Simulation summary

Crystal & System & Functional & Remark & Result \\
\hline
CH$_{3}$OH* → CH$_{2}$OH* + H* on Ir(111) precovered with 3.9 F/nm² & slab area 1.03 × 10⁻¹⁴ cm² per cell & r2SCAN+rVV10//rev-vdW-DF2 & the same calculation in rev-vdW-DF2 missed its lab check on clean surfaces' barriers & E$_{TS}$ − E$_{IS}$, with the adsorbed reactant as initial state 0.73 eV; E$_{a}$ of the reverse step, with the products adsorbed apart as the reference 0.85 eV; ΔΔE_TS (covered − clean, each vs. gas phase) -0.92 eV \\
NH$_{2}$N* dissociation to NHN* + H* at the (111) surface of molybdenum & - & r2SCAN+rVV10//rev-vdW-DF2 & the same calculation in rev-vdW-DF2 missed its lab check & E$_{TS}$ − E$_{IS}$, with the adsorbed reactant as initial state 0.87 eV \\
reaction Ru(EtCp)2* → Ru(cyclo[C(CHCH3)CHCHCHCH])(EtCp)* + H* on Ru(0001) precovered with 5.0 O per nm² & slab area 1.59 × 10⁻¹⁴ cm² per cell & r2SCAN+rVV10//rev-vdW-DF2 & the same calculation in rev-vdW-DF2 missed its lab check on clean surfaces' barriers; the barrier may be too high, as the path starts above the reactants' lowest state & E$_{TS}$ − E$_{IS}$, with the adsorbed reactant as initial state 0.72 eV; ΔΔE_TS (covered − clean, each vs. gas phase) 0.35 eV \\
AlH(CH$_{3}$)(a) → AlH(a) + CH$_{3}$(a) at the Al-terminated Al$_{3}$Ti(110) surface & - & r2SCAN+rVV10//rev-vdW-DF2 & the same calculation in rev-vdW-DF2 missed its lab check; the saddle is mainly another motion than the bond's breaking; the top lies below the separated reactants or products & E$_{TS}$ − E$_{IS}$, with the adsorbed reactant as initial state 0.59 eV \\
CCN(ads) → CN(ads) + C(ads) on mixed-terminated (Ni/Si) NiSi(111) & - & optB88-vdW//rev-vdW-DF2 & the same calculation in rev-vdW-DF2 missed its lab check & E$_{TS}$ − E$_{IS}$, with the adsorbed reactant as initial state 1.99 eV \\
CH$_{3}$CH$_{2}$CH* dissociation to CH$_{3}$CH$_{2}$C* + H* at the (211) surface of rhodium & - & optB88-vdW//rev-vdW-DF2 & the same calculation in rev-vdW-DF2 missed its lab check & E$_{TS}$ − E$_{IS}$, with the adsorbed reactant as initial state 0.31 eV \\
CH$_{3}$CH$_{2}$CH$_{2}$N(CH$_{3}$)CH$_{3}$* → CH$_{3}$CHCH$_{2}$N(CH$_{3}$)CH$_{3}$* + H* on the Al-terminated θ-CuAl$_{2}$(001) surface & - & optB88-vdW//rev-vdW-DF2 & the same calculation in rev-vdW-DF2 missed its lab check & E$_{TS}$ − E$_{IS}$, with the adsorbed reactant as initial state 1.34 eV; transition-state level on the energy profile, with the gas-phase reactant as zero 0.20 eV \\
the reaction CNH2* → NH2* + C* on Si-terminated C54-TiSi2(111) & - & r2SCAN+rVV10//rev-vdW-DF2 & the same calculation in rev-vdW-DF2 missed its lab check & E$_{TS}$ − E$_{IS}$, with the adsorbed reactant as initial state 0.56 eV \\